First-principles data

Within PBEsol ΔSCF on r2SCAN+rVV10 geometries, a surface Zr atom (bonded to 5 O, and to O of the adsorbate; 1.2 Å below the adsorbate-free surface's top heavy atom; one of 2 alike) beside reacted MoO2Cl2 (split into ClMoO2 (on O and Zr) and Cl (on Zr)) on pristine (001) facet of m-ZrO2 (coverage 0.93 × 10¹⁴ cm⁻²) (remark: its lab check passed, but had no case like this; the surface is metastable, as it has a lower form; other products may be lower; less sure for a transition metal in a compound) is found to have a Zr 3d5/2 chemical shift referenced to the substrate's own Zr 3d5/2 line of 0.03 eV.